At the DFT-r2SCAN level, Ru2IrCo3 (#38) shows a density of states within about 0.4 eV of the Fermi level of 1.153 states/eV per atom, a spin polarisation near the Fermi level of 3.76 % and a largest spin moment on one atom of 1.892 μB.

At the DFT (LDA) level, Ni_Pd in Sc2RhPd (#123) (site fraction 1/8) shows a density of states within about 0.4 eV of the Fermi level of 0.626 states/eV per atom.

At the HISS level, a neutral Ni-on-Hf antisite (14-fold site) in Hf6NiTe2 (P31m) (27-atom cell) shows a density of states within about 0.4 eV of the Fermi level of 0.426 states/eV per atom.

At the LAK level, ZrTiSe4 (#10) shows a density of states within about 0.4 eV of the Fermi level of 0.125 states/eV per atom.

At the DFT-PBEsol level, In5AlAs6 (P-1) shows a density of states within about 0.4 eV of the Fermi level of 0.485 states/eV per atom.

At the MS-PBEl level, Cs_Ba (site 1 of 2) in Ba3InSb2O9 (#164) (dopant: Cs, 16.7%) shows a density of states within about 0.4 eV of the Fermi level of 0.035 states/eV per atom.

At the DFT-PBEsol level, Cu4ZnCdPb2Te8 (#38) shows a density of states within about 0.4 eV of the Fermi level of 0.384 states/eV per atom and an energy of mixing from Cu2CdPbTe4 and Cu2ZnPbTe4 in the I-42m structure of 0.990 meV/atom.

According to DFT-PBEsol, Au_Ni (3-fold site) in SrNi12B6 (#166) (dopant: Au, 8.33%) has a density of states within about 0.4 eV of the Fermi level of 0.487 states/eV per atom.